r2SCAN meta-GGA predicts that interstitial Cd in diamond cubic Si [Fd-3m] (net spin 0 μB at charge +2 and 1 μB at charge +1) (remark: one charge is never the lowest (negative U); such values missed their lab check) has an emission FWHM at 0 K for electron capture in charge state +2 of 0.04 eV and an emission FWHM at 0 K for hole capture in charge state +1 of 0.04 eV. DD-r2SCAN predicts that a vacancy of N in β-Si3N4 [P63/m] (on the N site with 3 Si neighbours at a mean 1.74 Å, net spin 1 μB at charge 0 and 0 μB at charge -1, in a metastable form at charge 0) (remark: such values missed their lab check) has an emission FWHM at 0 K for electron capture in charge state 0 of 0.62 eV and an emission FWHM at 0 K for hole capture in charge state -1 of 0.62 eV. DD-r2SCAN gives Cu in an interstitial position (Cu_i) in m-HfO2 (net spin 0 μB at charge +1 and 1 μB at charge 0) (remark: one charge is never the lowest (negative U); the host also self-traps holes; such values missed their lab check) an emission FWHM at 0 K for hole capture in charge state 0 of 0.55 eV. HSE06 hybrid DFT predicts that Au in an interstitial position (Au_i) in 4H-CSi [P63mc] (net spin 0 μB at charge +1 and 1 μB at charge 0, in a metastable form at charge +1) (remark: one charge is never the lowest (negative U); such values missed their lab check) has an emission FWHM at 0 K for electron capture in charge state +1 of 0.33 eV and an emission FWHM at 0 K for hole capture in charge state 0 of 0.33 eV.